DFT results

We ran r2SCAN+rVV10 on Nb2PdSe4S2 in C2/m and found that its plasma frequency is 2.07 eV, its rms Fermi velocity is 4.66 ×10⁵ m/s, its resistivity times mean free path is 56.5 ×10⁻¹⁶ Ω m², its lowest plasma frequency is 0.46 eV, its highest plasma frequency is 3.35 eV and its resistivity times mean free path along best axis is 23.1 ×10⁻¹⁶ Ω m².
We ran r²SCAN on VAs in P-6m2 and found that its interband ε2 (3 eV) is 7.4 and its interband ε2 (5 eV) is 15.
When BaCa2 in Immm is calculated with r²SCAN, the resistivity times mean free path along worst axis is 39.7 ×10⁻¹⁶ Ω m².
We ran r2SCAN+rVV10 on C4H4BrCu3N6 in P-1 and found that its distance to the next valence band is 0.05 eV.